Calculated properties

Q: What does r2SCAN+rVV10 give for a Ba4CuGaN4(131) slab (Cmmm)?
A: The electron work function is 2.31 eV.